First-principles data

According to PBEsol, Ni5Ge [No. 65] has a lowest optical phonon frequency at Γ (imaginary shown as negative) of 165.2 cm⁻¹.